According to PBEsol ΔSCF on r²SCAN+rVV10 geometries, a C atom (bonded to 2 O, and to O of the surface) of intact adsorbed CO2 on Al₂O₃(0001) (α phase, clean surface) (coverage 0.73 × 10¹⁴ cm⁻²) (remark: not checked against measurements; less sure, as electrons probably drifted into a level that the hole pulls down) has a XPS chemical shift of C 1s vs. C bonded to 2 O in CO₂(g) of -1.82 eV.